First-principles data

With r²SCAN, we obtain for CsCl-type VRu (110) a specific surface energy of 2.61 J/m^2.
With r²SCAN, we obtain for the (211) surface plane of cesium titanium sulfide CsTiS$_{2}$ [I-4m2, no. 119] a specific surface energy of 0.19 J/m^2.
Calculations on the (001) surface plane of yttrium rhodium antimonide Y$_{3}$Rh$_{2}$Sb$_{3}$ [I4/mmm, no. 139] with r²SCAN yield a specific surface energy of 0.62 J/m^2.
Calculations on the (111) surface of CNCl [Pmmn] with r²SCAN+rVV10 yield a specific surface energy of 0.15 J/m^2.
Calculations on the (210) surface plane of magnesium telluride MgTe [P4$_{2}$/mmc, no. 131] with r²SCAN+rVV10 (remark: perhaps lowered by a distortion) yield a specific surface energy of 0.19 J/m^2.
With r²SCAN, we obtain for the (211) surface plane of strontium aluminum ruthenium oxide Sr$_{2}$AlRuO$_{6}$ [Fm-3m, no. 225] a specific surface energy of 1.60 J/m^2.
With r²SCAN+rVV10, we obtain for ZrSe$_{2}$S (10-2) [P2$_{1}$/m, no. 11] a specific surface energy of 0.31 J/m^2.
With r²SCAN, we obtain for the (21-30) surface plane of lithium iron aluminum hydride LiFeAlH$_{6}$ [P312, no. 149] (ISPIN = 1) (remark: may be polar) a specific surface energy of 0.23 J/m^2.